Calculations on LaRe4GeSi (space group Amm2, #38) with r²SCAN yield a La 5d contribution to N(E_F) in states per eV per La atom of 0.24, a La 4f contribution to N(E_F) in states per eV per La atom of 0.067, a Re 5d contribution to N(E_F) in states per eV per Re atom of 0.61, a Ge 4s contribution to N(E_F) in states per eV per Ge atom of 0.014, a Ge 4p contribution to N(E_F) in states per eV per Ge atom of 0.16 and a Si 3p contribution to N(E_F) in states per eV per Si atom of 0.13.

Calculations on LaMg9Rh3 (space group C2/m, #12) with r²SCAN yield a La 5d contribution to N(E_F) in states per eV per La atom of 2.15, a La 4f contribution to N(E_F) in states per eV per La atom of 0.082 and a Rh 4d contribution to N(E_F) in states per eV per Rh atom of 0.66.

With r²SCAN, we obtain for Ni2RhB (space group Cmcm) a Ni 3d contribution to N(E_F) in states per eV per Ni atom of 0.98, a Rh 4d contribution to N(E_F) in states per eV per Rh atom of 1.11 and a B 2p contribution to N(E_F) in states per eV per B atom of 0.12.

With r²SCAN, we obtain for Ta3Mo2Ir (space group Cmmm, #65) a Ta 5d contribution to N(E_F) in states per eV per Ta atom of 0.23, a Mo 4d contribution to N(E_F) in states per eV per Mo atom of 0.35 and an Ir 5d contribution to N(E_F) in states per eV per Ir atom of 0.36.

With r2SCAN+rVV10, we obtain for rock-salt EuTe (space group Fm-3m, #225) a Eu 5d contribution to N(E_F) in states per eV per Eu atom of 0.041, a Eu 4f contribution to N(E_F) in states per eV per Eu atom of 0.33, a Te 5s contribution to N(E_F) in states per eV per Te atom of 0.00 and a Te 5p contribution to N(E_F) in states per eV per Te atom of 0.028.

With r²SCAN, we obtain for WFeB (space group Pnma, #62) a W 5d contribution to N(E_F) in states per eV per W atom of 0.59, a Fe 3d contribution to N(E_F) in states per eV per Fe atom of 0.91 and a B 2p contribution to N(E_F) in states per eV per B atom of 0.14.

Calculations on Ti3NbO8 (space group P2/m, #10) with r2SCAN+U yield a Ti 3d contribution to N(E_F) in states per eV per Ti atom of 0.86, a Nb 4d contribution to N(E_F) in states per eV per Nb atom of 0.94 and an O 2p contribution to N(E_F) in states per eV per O atom of 0.034.

With r²SCAN, we obtain for BaIn3Sn2 (space group C2/m) a Ba 5d contribution to N(E_F) in states per eV per Ba atom of 0.31, an In 5s contribution to N(E_F) in states per eV per In atom of 0.099, an In 5p contribution to N(E_F) in states per eV per In atom of 0.22, a Sn 5s contribution to N(E_F) in states per eV per Sn atom of 0.060 and a Sn 5p contribution to N(E_F) in states per eV per Sn atom of 0.26.

Calculations on WRh2Zn2 (space group Cmmm, #65) with r²SCAN yield a W 5d contribution to N(E_F) in states per eV per W atom of 0.69, a Rh 4d contribution to N(E_F) in states per eV per Rh atom of 0.41 and a Zn 3d contribution to N(E_F) in states per eV per Zn atom of 0.007.

With r²SCAN, we obtain for Fe13Si2 (space group P-1, #2) a Fe 3d contribution to N(E_F) in states per eV per Fe atom of 0.43 and a Si 3p contribution to N(E_F) in states per eV per Si atom of 0.22.

With r²SCAN, we obtain for Sc3Cu2Ga (space group P-3m1, #164) a Sc 3d contribution to N(E_F) in states per eV per Sc atom of 0.87, a Cu 3d contribution to N(E_F) in states per eV per Cu atom of 0.13, a Ga 4s contribution to N(E_F) in states per eV per Ga atom of 0.014 and a Ga 4p contribution to N(E_F) in states per eV per Ga atom of 0.35.

With r²SCAN, we obtain for Ca2Pt3Sn5 (space group Cmc21, #36) a Ca 3d contribution to N(E_F) in states per eV per Ca atom of 0.19, a Pt 5d contribution to N(E_F) in states per eV per Pt atom of 0.14, a Sn 5s contribution to N(E_F) in states per eV per Sn atom of 0.045 and a Sn 5p contribution to N(E_F) in states per eV per Sn atom of 0.24.

Calculations on Np3(SH)S5 (space group Cmc21) with r²SCAN yield a Np 6d contribution to N(E_F) in states per eV per Np atom of 0.061, a Np 5f contribution to N(E_F) in states per eV per Np atom of 1.01, a H 1s contribution to N(E_F) in states per eV per H atom of 0.005 and a S 3p contribution to N(E_F) in states per eV per S atom of 0.12.

With r²SCAN, we obtain for SrMg3Al8 (space group P3m1, #156) a Sr 4d contribution to N(E_F) in states per eV per Sr atom of 0.45 and an Al 3p contribution to N(E_F) in states per eV per Al atom of 0.35.

Calculations on La2ZnBi4 (space group P-4m2) with r2SCAN+rVV10 yield a La 5d contribution to N(E_F) in states per eV per La atom of 0.19, a La 4f contribution to N(E_F) in states per eV per La atom of 0.092, a Zn 3d contribution to N(E_F) in states per eV per Zn atom of 0.007, a Bi 6s contribution to N(E_F) in states per eV per Bi atom of 0.021 and a Bi 6p contribution to N(E_F) in states per eV per Bi atom of 0.38.

Calculations on YCuIn4 (space group Cmcm, #63) with r²SCAN yield an Y 4d contribution to N(E_F) in states per eV per Y atom of 0.66, a Cu 3d contribution to N(E_F) in states per eV per Cu atom of 0.082, an In 5s contribution to N(E_F) in states per eV per In atom of 0.099 and an In 5p contribution to N(E_F) in states per eV per In atom of 0.22.